Relaxed structures from a DFT study of these cases:
- the reaction Fe(CH3)* + Cl* + CH4(g) → Fe(CH3)2* + HCl(g) at a top Fe atom (originally bonded to 5 Cl) on FeCl2(10-14)
- the reaction Fe(CH3)2* → Fe vacancy + Fe(CH3)2(g) at a top Fe atom (originally bonded to 5 Cl) on FeCl2(10-14)
- the reaction Fe* + 2 Cl* → Fe vacancy + FeCl2(g) at a top Fe atom (originally bonded to 5 Cl) on FeCl2(10-14)
- the reaction Fe* + 2 Cl* + 2 CH4(g) → Fe vacancy + Fe(CH3)2(g) + 2 HCl(g) at a top Fe atom (originally bonded to 5 Cl) on FeCl2(10-14)
- the etch reaction FeCl2(s) + 2 CH4(g) → Fe(CH3)2(g) + 2 HCl(g) of bulk FeCl2 (C2/m)
- a top Fe atom (originally bonded to 5 Cl) carrying 1 CH3 (the surface has 1 Cl fewer) on FeCl2(10-14)
- a top Fe atom (originally bonded to 5 Cl) carrying 2 CH3 (the surface has 2 Cl fewer) on FeCl2(10-14)

They can include metastable forms and reference structures, such as a clean host or a free molecule. Learned potentials proposed many of the starting structures, and made any amorphous part.

A slab (2 C, 46 Cl, 24 Fe and 6 H atoms, net moment 96 μB), relaxed in r2SCAN+rVV10 with the first 18 atoms held:
78
Lattice="12.7054 0 0 4.7494 11.7843 0 0 0 27.5" pbc="T T F"
Cl 12.694 0.236 6
Cl 2.897 2.197 6.006
Cl 5.807 4.163 6.002
Cl 8.714 6.128 6.001
Cl 11.624 8.093 6
Cl 14.535 10.052 6.007
Cl 7.803 0.85 6.391
Cl 10.709 2.814 6.392
Cl 13.62 4.779 6.391
Cl 3.822 6.742 6.392
Cl 6.731 8.708 6.392
Cl 9.64 10.672 6.392
Fe 10.369 0.434 6.54
Fe 13.275 2.403 6.539
Fe 3.48 4.364 6.538
Fe 6.388 6.33 6.539
Fe 9.296 8.295 6.538
Fe 12.207 10.258 6.539
Fe 7.819 0.939 8.845
Fe 10.717 2.893 8.827
Cl 10.203 0.459 8.922
Cl 5.438 1.399 8.94
Cl 13.09 2.429 8.923
Cl 8.346 3.35 8.921
Cl 3.298 4.411 8.916
Fe 13.626 4.873 8.851
Cl 11.227 5.308 8.915
Cl 6.195 6.375 8.923
Fe 3.814 6.865 8.871
Cl 14.127 7.284 8.899
Cl 9.102 8.328 8.923
Fe 6.711 8.816 8.903
Cl 12.005 10.298 8.92
Fe 9.606 10.769 8.861
Cl 4.34 9.274 8.964
Cl 7.243 11.217 8.971
Cl 7.844 1.01 11.349
Cl 2.999 1.932 11.324
Cl 13.599 4.924 11.346
Cl 14.523 9.679 11.334
Fe 5.385 1.433 11.443
Cl 10.717 2.954 11.386
Fe 8.206 3.388 11.423
Cl 5.818 3.87 11.375
Fe 11.185 5.408 11.392
Cl 8.724 5.756 11.356
Cl 3.806 6.906 11.359
Fe 14.082 7.306 11.408
Cl 11.624 7.774 11.357
Cl 6.71 8.905 11.411
Cl 9.609 10.817 11.368
Fe 4.296 9.307 11.518
Cl 4.795 11.722 11.481
Fe 7.223 11.318 11.562
H 1.261 2.625 13.105
H 14.693 11.626 13.086
Fe 11.7 1.577 13.214
Fe 3.114 1.863 13.706
Fe 5.913 3.938 13.749
Fe 8.692 5.999 13.74
Fe 11.629 7.878 13.744
Fe 14.56 9.667 13.73
Cl 5.546 1.433 13.829
Cl 8.26 3.466 13.906
Cl 11.057 5.395 13.858
Cl 13.952 7.207 13.873
Cl 4.096 9.191 13.926
C 10.291 0.344 14.003
C 13.344 2.469 14
Cl 7.337 11.43 13.971
Cl 6.476 6.193 14.313
Cl 9.4 8.197 14.268
Cl 3.659 4.048 14.387
Cl 12.383 10.021 14.432
H 9.439 0.784 14.518
H 13.228 3.427 14.505
H 1.025 1.724 14.705
H 15.625 11.501 14.685

A slab (2 C, 46 Cl, 24 Fe and 6 H atoms, net moment 96 μB), relaxed in r2SCAN+rVV10 with the first 18 atoms held:
78
Lattice="12.7054 0 0 4.7494 11.7843 0 0 0 27.5" pbc="T T F"
Cl 12.694 0.236 6
Cl 2.897 2.197 6.006
Cl 5.807 4.163 6.002
Cl 8.714 6.128 6.001
Cl 11.624 8.093 6
Cl 14.535 10.052 6.007
Cl 7.803 0.85 6.391
Cl 10.709 2.814 6.392
Cl 13.62 4.779 6.391
Cl 3.822 6.742 6.392
Cl 6.731 8.708 6.392
Cl 9.64 10.672 6.392
Fe 10.369 0.434 6.54
Fe 13.275 2.403 6.539
Fe 3.48 4.364 6.538
Fe 6.388 6.33 6.539
Fe 9.296 8.295 6.538
Fe 12.207 10.258 6.539
Fe 7.774 0.964 8.82
Fe 10.716 2.916 8.848
Cl 10.169 0.476 8.923
Cl 5.403 1.393 8.948
Cl 13.099 2.421 8.922
Cl 8.33 3.383 8.875
Cl 3.293 4.392 8.911
Fe 13.618 4.872 8.852
Cl 11.24 5.336 8.907
Cl 6.207 6.368 8.916
Fe 3.808 6.844 8.876
Cl 14.136 7.288 8.902
Cl 9.121 8.339 8.924
Fe 6.74 8.794 8.892
Cl 12.01 10.297 8.921
Fe 9.619 10.784 8.86
Cl 4.358 9.268 9.001
Cl 7.218 11.2 9.028
Cl 7.781 1.037 11.292
Cl 10.738 2.979 11.328
Cl 8.729 5.8 11.34
Cl 3.834 6.812 11.335
Cl 2.981 1.921 11.351
Fe 8.326 3.425 11.359
Cl 5.843 3.841 11.354
Cl 13.622 4.922 11.354
Fe 11.197 5.388 11.408
Fe 14.135 7.284 11.403
Cl 11.663 7.763 11.4
Cl 6.763 8.855 11.421
Cl 14.605 9.669 11.421
Cl 9.631 10.86 11.387
Fe 4.322 9.229 11.494
Fe 5.375 1.474 11.579
Fe 7.213 11.254 11.587
Cl 4.801 11.655 11.8
H 9.049 0.098 13.347
H 10.44 1.097 13.502
Fe 3.668 1.709 13.545
Fe 5.9 3.649 13.655
Fe 8.679 5.88 13.736
Cl 8.351 3.394 13.807
Fe 11.635 7.871 13.808
Cl 11.101 5.375 13.859
Cl 14.022 7.303 13.871
Cl 4.284 8.95 13.905
Fe 14.664 9.822 13.868
C 9.932 0.241 13.98
Cl 5.878 1.245 14.017
Cl 7.409 11.519 14.007
Fe 16.622 11.285 14.142
Cl 6.414 5.923 14.271
Cl 9.346 8.082 14.277
Cl 3.643 3.792 14.414
Cl 12.341 9.925 14.624
H 9.582 0.578 14.958
H 12.875 1.074 15.928
C 12.544 0.03 15.954
H 5.425 11.187 16.265
H 16.483 11.723 16.682

A slab (2 C, 46 Cl, 24 Fe and 6 H atoms, net moment 96 μB), relaxed in r2SCAN+rVV10 with the first 18 atoms held:
78
Lattice="12.7054 0 0 4.7494 11.7843 0 0 0 27.5" pbc="T T F"
Cl 12.694 0.236 6
Cl 2.897 2.197 6.006
Cl 5.807 4.163 6.002
Cl 8.714 6.128 6.001
Cl 11.624 8.093 6
Cl 14.535 10.052 6.007
Cl 7.803 0.85 6.391
Cl 10.709 2.814 6.392
Cl 13.62 4.779 6.391
Cl 3.822 6.742 6.392
Cl 6.731 8.708 6.392
Cl 9.64 10.672 6.392
Fe 10.369 0.434 6.54
Fe 13.275 2.403 6.539
Fe 3.48 4.364 6.538
Fe 6.388 6.33 6.539
Fe 9.296 8.295 6.538
Fe 12.207 10.258 6.539
Fe 7.775 0.964 8.823
Fe 10.718 2.914 8.847
Cl 10.172 0.475 8.923
Cl 5.402 1.391 8.948
Cl 13.101 2.421 8.921
Cl 8.33 3.382 8.879
Cl 3.292 4.391 8.912
Fe 13.618 4.873 8.857
Cl 11.242 5.333 8.906
Cl 6.21 6.364 8.915
Fe 3.812 6.842 8.878
Cl 14.138 7.29 8.902
Cl 9.123 8.335 8.923
Fe 6.743 8.79 8.89
Cl 12.012 10.297 8.921
Fe 9.621 10.782 8.863
Cl 4.362 9.264 8.991
Cl 7.219 11.198 9.023
Cl 7.779 1.034 11.293
Cl 10.74 2.975 11.325
Cl 8.734 5.799 11.343
Cl 3.838 6.82 11.332
Cl 2.976 1.913 11.354
Fe 8.325 3.423 11.364
Cl 5.851 3.84 11.364
Cl 13.623 4.912 11.355
Fe 11.196 5.384 11.411
Fe 14.134 7.27 11.402
Cl 11.664 7.754 11.398
Cl 6.764 8.847 11.417
Cl 14.606 9.66 11.419
Cl 9.636 10.852 11.385
Fe 4.326 9.237 11.49
Fe 5.369 1.465 11.568
Fe 7.217 11.241 11.577
Cl 4.806 11.656 11.799
H 9.076 0.111 13.33
H 10.462 1.106 13.537
Fe 3.652 1.7 13.552
Fe 5.921 3.686 13.672
Fe 8.707 5.877 13.738
Cl 8.364 3.397 13.813
Fe 11.654 7.864 13.804
Cl 11.123 5.362 13.86
Cl 14.033 7.289 13.869
Cl 4.29 8.953 13.903
Fe 14.677 9.825 13.865
C 9.944 0.24 13.985
Cl 5.874 1.267 14.007
Cl 7.413 11.499 14
Fe 16.64 11.289 14.141
Cl 6.445 5.943 14.289
Cl 9.37 8.079 14.283
Cl 3.645 3.798 14.396
Cl 12.355 9.926 14.609
H 9.575 0.557 14.962
H 12.881 1.078 15.931
C 12.56 0.031 15.953
H 5.447 11.195 16.262
H 16.501 11.714 16.682

A slab (2 C, 46 Cl, 24 Fe and 6 H atoms, net moment 94 μB), relaxed in r2SCAN+rVV10 with the first 18 atoms held:
78
Lattice="12.7054 0 0 4.7494 11.7843 0 0 0 27.5" pbc="T T F"
Cl 12.694 0.236 6
Cl 2.897 2.197 6.006
Cl 5.807 4.163 6.002
Cl 8.714 6.128 6.001
Cl 11.624 8.093 6
Cl 14.535 10.052 6.007
Cl 7.803 0.85 6.391
Cl 10.709 2.814 6.392
Cl 13.62 4.779 6.391
Cl 3.822 6.742 6.392
Cl 6.731 8.708 6.392
Cl 9.64 10.672 6.392
Fe 10.369 0.434 6.54
Fe 13.275 2.403 6.539
Fe 3.48 4.364 6.538
Fe 6.388 6.33 6.539
Fe 9.296 8.295 6.538
Fe 12.207 10.258 6.539
Fe 13.61 4.876 8.848
Cl 10.161 0.477 8.92
Fe 7.76 0.945 8.851
Cl 13.076 2.439 8.915
Fe 10.684 2.924 8.855
Cl 8.312 3.361 8.883
Cl 3.295 4.42 8.919
Cl 11.224 5.343 8.889
Cl 6.192 6.384 8.926
Fe 3.816 6.858 8.856
Cl 14.14 7.292 8.93
Cl 9.111 8.343 8.929
Fe 6.736 8.823 8.873
Cl 4.345 9.27 8.914
Cl 12.016 10.282 8.922
Fe 9.632 10.795 8.885
Cl 7.238 11.223 8.923
Cl 5.41 1.391 8.977
Cl 2.91 1.91 11.304
Cl 10.705 2.955 11.337
Cl 5.827 3.868 11.299
Cl 13.595 4.915 11.334
Cl 8.718 5.753 11.35
Cl 14.531 9.717 11.34
Cl 7.795 0.992 11.353
Fe 8.238 3.353 11.381
Fe 11.155 5.318 11.363
Cl 3.817 6.945 11.395
Fe 14.087 7.299 11.442
Cl 11.646 7.73 11.41
Cl 6.722 8.908 11.4
Fe 4.317 9.315 11.394
Cl 9.644 10.857 11.399
Fe 7.273 11.304 11.415
Cl 4.743 11.693 11.428
Fe 5.365 1.529 11.661
H 13.574 2.339 13.226
Fe 3.711 1.779 13.48
Fe 5.812 3.398 13.578
Fe 14.572 9.234 13.606
Fe 8.593 5.863 13.746
Fe 12.609 0.235 13.831
Cl 8.259 3.299 13.83
Fe 11.603 7.761 13.783
Cl 11.013 5.345 13.885
Cl 13.997 6.983 13.94
Cl 4.141 9.475 13.934
Cl 7.1 11.591 13.942
H 10.177 0.534 13.999
H 12.01 2.777 13.965
Cl 5.776 1.047 14.141
C 12.894 2.158 14.067
Cl 6.38 5.879 14.228
Cl 9.359 8.105 14.24
Cl 3.614 3.881 14.296
Cl 12.554 9.887 14.417
C 10.924 0.544 14.803
H 13.39 2.338 15.023
H 10.809 1.459 15.375
H 15.562 11.46 15.458

A slab (2 C, 46 Cl, 24 Fe and 6 H atoms, net moment 92 μB), relaxed in r2SCAN+rVV10 with the first 18 atoms held:
78
Lattice="12.7054 0 0 4.7494 11.7843 0 0 0 27.5" pbc="T T F"
Cl 12.694 0.236 6
Cl 2.897 2.197 6.006
Cl 5.807 4.163 6.002
Cl 8.714 6.128 6.001
Cl 11.624 8.093 6
Cl 14.535 10.052 6.007
Cl 7.803 0.85 6.391
Cl 10.709 2.814 6.392
Cl 13.62 4.779 6.391
Cl 3.822 6.742 6.392
Cl 6.731 8.708 6.392
Cl 9.64 10.672 6.392
Fe 10.369 0.434 6.54
Fe 13.275 2.403 6.539
Fe 3.48 4.364 6.538
Fe 6.388 6.33 6.539
Fe 9.296 8.295 6.538
Fe 12.207 10.258 6.539
Cl 14.107 7.332 8.748
Fe 3.813 6.882 8.85
Cl 10.16 0.482 8.926
Fe 7.755 0.956 8.851
Cl 13.079 2.47 8.931
Fe 10.678 2.922 8.862
Cl 8.309 3.37 8.881
Cl 3.254 4.445 8.926
Fe 13.592 4.909 8.861
Cl 11.227 5.353 8.907
Cl 6.185 6.382 8.92
Cl 9.11 8.348 8.92
Fe 6.723 8.822 8.874
Cl 4.329 9.281 8.915
Cl 12.007 10.292 8.923
Fe 9.616 10.801 8.869
Cl 7.219 11.227 8.929
Cl 5.399 1.399 8.961
Fe 14.049 7.343 11.118
Cl 7.777 0.996 11.341
Cl 2.889 1.936 11.32
Cl 10.703 2.986 11.347
Cl 5.811 3.875 11.306
Fe 8.222 3.356 11.377
Cl 13.595 5.046 11.432
Fe 11.114 5.346 11.389
Cl 8.69 5.767 11.351
Cl 3.76 6.936 11.355
Cl 11.62 7.764 11.382
Cl 6.75 8.882 11.363
Fe 4.352 9.306 11.402
Cl 14.514 9.65 11.422
Cl 9.614 10.871 11.385
Fe 7.233 11.317 11.429
Cl 4.741 11.652 11.546
Fe 5.353 1.539 11.644
H 13.039 2.259 13.116
Fe 3.683 1.723 13.485
Fe 5.768 3.353 13.577
Fe 8.494 5.765 13.739
Fe 11.273 7.762 13.716
Fe 14.937 9.897 13.734
Cl 8.228 3.288 13.834
Cl 10.974 5.386 13.915
Cl 4.41 9.258 13.93
Cl 7.115 11.555 13.913
Fe 12.614 0.079 14.125
Cl 10.297 0.291 14.15
Cl 5.772 0.994 14.115
C 12.875 2.008 14.17
Cl 6.292 5.847 14.217
Cl 9.118 8.117 14.223
Cl 3.59 3.812 14.341
H 11.982 2.513 14.537
Cl 13.265 8.459 14.592
H 1.035 2.285 14.772
C 0.044 0.047 16.065
H 4.572 10.792 16.323
H 1.046 0.315 16.398
H 12.004 0.706 16.508

A slab (2 C, 46 Cl, 24 Fe and 6 H atoms, net moment 88 μB), relaxed in r2SCAN+rVV10 with the first 18 atoms held:
78
Lattice="12.7054 0 0 4.7494 11.7843 0 0 0 27.5" pbc="T T F"
Cl 12.694 0.236 6
Cl 2.897 2.197 6.006
Cl 5.807 4.163 6.002
Cl 8.714 6.128 6.001
Cl 11.624 8.093 6
Cl 14.535 10.052 6.007
Cl 7.803 0.85 6.391
Cl 10.709 2.814 6.392
Cl 13.62 4.779 6.391
Cl 3.822 6.742 6.392
Cl 6.731 8.708 6.392
Cl 9.64 10.672 6.392
Fe 10.369 0.434 6.54
Fe 13.275 2.403 6.539
Fe 3.48 4.364 6.538
Fe 6.388 6.33 6.539
Fe 9.296 8.295 6.538
Fe 12.207 10.258 6.539
Cl 14.109 7.328 8.743
Fe 7.757 0.959 8.842
Cl 10.167 0.479 8.924
Cl 13.084 2.464 8.933
Fe 10.681 2.918 8.859
Cl 8.311 3.373 8.873
Cl 3.255 4.44 8.927
Fe 13.594 4.904 8.862
Cl 11.229 5.347 8.902
Cl 6.185 6.383 8.92
Fe 3.812 6.88 8.853
Cl 9.106 8.345 8.919
Fe 6.721 8.823 8.884
Cl 4.329 9.285 8.935
Cl 12.013 10.291 8.918
Fe 9.62 10.797 8.867
Cl 5.397 1.397 8.96
Cl 7.219 11.223 8.969
Fe 14.05 7.327 11.112
Cl 7.798 1 11.316
Cl 10.702 2.986 11.342
Cl 5.81 3.863 11.304
Cl 8.684 5.773 11.344
Cl 2.918 1.922 11.361
Fe 8.226 3.364 11.37
Cl 13.589 5.036 11.431
Fe 11.108 5.35 11.384
Cl 3.759 6.926 11.359
Cl 11.617 7.763 11.356
Cl 6.737 8.875 11.385
Fe 4.344 9.299 11.42
Cl 14.51 9.635 11.426
Cl 9.65 10.849 11.37
Fe 7.272 11.303 11.482
Fe 5.383 1.518 11.64
Cl 4.745 11.661 11.634
H 12.921 2.291 13.186
Fe 3.748 1.651 13.513
Fe 5.787 3.323 13.57
Fe 8.471 5.755 13.731
Fe 11.216 7.729 13.674
Cl 8.242 3.292 13.827
Fe 14.8 9.816 13.769
Cl 10.952 5.369 13.91
Cl 7.292 11.476 13.933
Cl 4.315 9.282 13.965
Cl 5.87 0.97 14.099
Fe 12.533 0.123 14.15
Cl 9.968 0.186 14.172
Cl 6.274 5.835 14.22
Cl 9.083 8.106 14.227
C 12.808 2.064 14.252
Cl 3.631 3.726 14.409
Cl 13.243 8.264 14.582
H 11.922 2.553 14.653
H 0.991 2.363 14.806
C 12.677 0.168 16.106
H 4.538 10.897 16.333
H 0.967 0.462 16.43
H 11.915 0.797 16.558

A slab (2 C, 46 Cl, 24 Fe and 6 H atoms, net moment 92 μB), relaxed in r2SCAN+rVV10 with the first 18 atoms held:
78
Lattice="12.7054 0 0 4.7494 11.7843 0 0 0 27.5" pbc="T T F"
Cl 12.694 0.236 6
Cl 2.897 2.197 6.006
Cl 5.807 4.163 6.002
Cl 8.714 6.128 6.001
Cl 11.624 8.093 6
Cl 14.535 10.052 6.007
Cl 7.803 0.85 6.391
Cl 10.709 2.814 6.392
Cl 13.62 4.779 6.391
Cl 3.822 6.742 6.392
Cl 6.731 8.708 6.392
Cl 9.64 10.672 6.392
Fe 10.369 0.434 6.54
Fe 13.275 2.403 6.539
Fe 3.48 4.364 6.538
Fe 6.388 6.33 6.539
Fe 9.296 8.295 6.538
Fe 12.207 10.258 6.539
Cl 14.107 7.332 8.749
Cl 10.159 0.483 8.926
Fe 7.754 0.957 8.852
Cl 13.079 2.47 8.931
Fe 10.678 2.922 8.862
Cl 8.309 3.372 8.879
Cl 3.254 4.445 8.926
Fe 13.593 4.908 8.861
Cl 11.228 5.353 8.907
Cl 6.186 6.382 8.92
Fe 3.813 6.882 8.85
Cl 9.111 8.348 8.92
Fe 6.723 8.822 8.875
Cl 4.329 9.281 8.914
Cl 12.007 10.293 8.923
Fe 9.615 10.801 8.868
Cl 7.22 11.226 8.926
Cl 5.398 1.4 8.964
Fe 14.05 7.344 11.12
Cl 7.782 0.998 11.34
Cl 2.894 1.939 11.31
Cl 10.704 2.987 11.346
Cl 5.81 3.866 11.296
Fe 8.225 3.356 11.374
Cl 13.595 5.047 11.432
Fe 11.114 5.349 11.389
Cl 8.69 5.768 11.352
Cl 3.761 6.937 11.356
Cl 11.62 7.765 11.38
Cl 6.751 8.886 11.364
Fe 4.353 9.308 11.403
Cl 14.514 9.651 11.42
Cl 9.609 10.866 11.385
Fe 7.231 11.322 11.428
Cl 4.736 11.653 11.549
Fe 5.352 1.531 11.648
H 13.052 2.26 13.115
Fe 3.68 1.734 13.479
Fe 5.763 3.367 13.573
Fe 8.495 5.767 13.74
Fe 11.277 7.758 13.714
Fe 14.938 9.896 13.731
Cl 8.226 3.292 13.833
Cl 10.975 5.384 13.915
Cl 4.411 9.257 13.932
Cl 7.114 11.562 13.91
Fe 12.611 0.082 14.128
Cl 10.293 0.29 14.148
Cl 5.766 1.011 14.124
C 12.87 2.013 14.167
Cl 6.293 5.85 14.223
Cl 9.122 8.117 14.225
Cl 3.584 3.823 14.336
H 11.972 2.519 14.517
Cl 13.272 8.448 14.587
H 1.02 2.292 14.782
C 0.036 0.054 16.069
H 4.535 10.807 16.332
H 1.045 0.297 16.401
H 12.014 0.736 16.506

A slab (2 C, 46 Cl, 24 Fe and 6 H atoms, net moment 88 μB), relaxed in r2SCAN+rVV10 with the first 18 atoms held:
78
Lattice="12.7054 0 0 4.7494 11.7843 0 0 0 27.5" pbc="T T F"
Cl 12.694 0.236 6
Cl 2.897 2.197 6.006
Cl 5.807 4.163 6.002
Cl 8.714 6.128 6.001
Cl 11.624 8.093 6
Cl 14.535 10.052 6.007
Cl 7.803 0.85 6.391
Cl 10.709 2.814 6.392
Cl 13.62 4.779 6.391
Cl 3.822 6.742 6.392
Cl 6.731 8.708 6.392
Cl 9.64 10.672 6.392
Fe 10.369 0.434 6.54
Fe 13.275 2.403 6.539
Fe 3.48 4.364 6.538
Fe 6.388 6.33 6.539
Fe 9.296 8.295 6.538
Fe 12.207 10.258 6.539
Cl 14.107 7.328 8.748
Fe 7.759 0.958 8.842
Cl 10.167 0.478 8.925
Cl 13.083 2.464 8.933
Fe 10.68 2.918 8.858
Cl 8.311 3.372 8.873
Cl 3.255 4.441 8.927
Fe 13.595 4.904 8.863
Cl 11.23 5.348 8.903
Cl 6.183 6.386 8.921
Fe 3.811 6.882 8.854
Cl 9.104 8.346 8.92
Fe 6.718 8.824 8.882
Cl 4.325 9.286 8.936
Cl 12.01 10.291 8.919
Fe 9.617 10.799 8.865
Cl 5.399 1.399 8.954
Cl 7.218 11.225 8.97
Fe 14.048 7.326 11.117
Cl 7.796 1 11.316
Cl 10.703 2.981 11.34
Cl 5.813 3.866 11.298
Cl 8.688 5.769 11.339
Cl 2.918 1.926 11.352
Fe 8.228 3.363 11.37
Cl 13.591 5.034 11.433
Fe 11.111 5.344 11.384
Cl 3.758 6.929 11.36
Cl 11.618 7.76 11.37
Cl 6.733 8.879 11.382
Fe 4.342 9.3 11.42
Cl 14.505 9.637 11.433
Cl 9.649 10.854 11.369
Fe 7.273 11.308 11.484
Fe 5.38 1.522 11.632
Cl 4.745 11.665 11.635
H 12.943 2.293 13.194
Fe 3.746 1.667 13.503
Fe 5.79 3.34 13.567
Fe 8.479 5.758 13.725
Fe 11.257 7.705 13.694
Cl 8.242 3.299 13.829
Fe 14.799 9.825 13.775
Cl 10.957 5.347 13.909
Cl 7.292 11.491 13.935
Cl 4.314 9.286 13.966
Cl 5.864 0.986 14.098
Fe 12.535 0.123 14.151
Cl 9.967 0.195 14.173
Cl 6.279 5.848 14.203
Cl 9.115 8.102 14.209
C 12.813 2.065 14.258
Cl 3.626 3.743 14.392
H 11.923 2.558 14.646
Cl 13.288 8.229 14.597
H 0.988 2.361 14.826
C 12.677 0.168 16.108
H 4.525 10.899 16.336
H 0.97 0.45 16.433
H 11.922 0.807 16.561

A slab (2 C, 46 Cl, 24 Fe and 6 H atoms, net moment 96 μB), relaxed in r2SCAN+rVV10 with the first 18 atoms held:
78
Lattice="12.7054 0 0 4.7494 11.7843 0 0 0 27.5" pbc="T T F"
Cl 12.694 0.236 6
Cl 2.897 2.197 6.006
Cl 5.807 4.163 6.002
Cl 8.714 6.128 6.001
Cl 11.624 8.093 6
Cl 14.535 10.052 6.007
Cl 7.803 0.85 6.391
Cl 10.709 2.814 6.392
Cl 13.62 4.779 6.391
Cl 3.822 6.742 6.392
Cl 6.731 8.708 6.392
Cl 9.64 10.672 6.392
Fe 10.369 0.434 6.54
Fe 13.275 2.403 6.539
Fe 3.48 4.364 6.538
Fe 6.388 6.33 6.539
Fe 9.296 8.295 6.538
Fe 12.207 10.258 6.539
Fe 13.609 4.886 8.846
Cl 10.187 0.475 8.924
Fe 7.808 0.948 8.857
Cl 5.419 1.394 8.946
Cl 13.078 2.445 8.919
Fe 10.697 2.924 8.862
Cl 8.32 3.363 8.9
Cl 3.285 4.41 8.913
Cl 11.22 5.342 8.895
Cl 6.198 6.368 8.918
Fe 3.817 6.854 8.861
Cl 14.131 7.305 8.895
Cl 9.119 8.327 8.92
Fe 6.728 8.805 8.885
Cl 4.348 9.265 8.947
Cl 12.011 10.299 8.927
Fe 9.622 10.763 8.863
Cl 7.252 11.214 8.938
Cl 13.59 4.938 11.333
Cl 3.806 6.876 11.343
Cl 7.814 1.007 11.363
Cl 2.941 1.931 11.351
Cl 10.697 2.983 11.366
Fe 8.236 3.38 11.406
Cl 5.828 3.86 11.354
Fe 11.158 5.371 11.38
Cl 8.711 5.775 11.361
Fe 14.089 7.316 11.384
Cl 11.633 7.761 11.37
Cl 6.741 8.866 11.378
Cl 14.568 9.701 11.379
Cl 9.599 10.821 11.392
Cl 4.82 11.688 11.414
Fe 5.368 1.452 11.455
Fe 4.333 9.255 11.472
Fe 7.228 11.286 11.473
H 15.214 11.654 13.416
Fe 2.723 2.02 13.71
H 12.408 2.662 13.705
Fe 5.865 3.895 13.74
Fe 8.723 5.988 13.744
Fe 12.848 0.658 13.762
Cl 5.303 1.447 13.838
H 13.814 3.604 13.789
Fe 11.666 7.946 13.757
Fe 14.678 9.639 13.761
Cl 8.213 3.408 13.89
Cl 11.055 5.416 13.875
Cl 13.97 7.223 13.867
Cl 4.205 9.109 13.896
Cl 7.112 11.407 13.963
C 13.408 2.666 14.188
C 10.93 0.262 14.344
Cl 3.631 4.184 14.315
Cl 6.511 6.168 14.305
Cl 9.44 8.232 14.268
Cl 12.52 10.107 14.403
H 10.317 1.118 14.637
H 15.67 11.325 15.17
H 13.241 2.828 15.257

A molecule (2 C, 1 Fe and 6 H atoms, net moment 4 μB), relaxed in r2SCAN+rVV10:
9
pbc="F F F"
Fe -0.536 0.033 -0.321
C -0.008 -1.882 -0.232
H 0.345 -2.098 0.782
H -0.811 -2.587 -0.464
H 0.818 -2.072 -0.925
C -0.041 1.885 0.204
H 0.228 1.886 1.266
H 0.835 2.206 -0.367
H -0.829 2.63 0.059
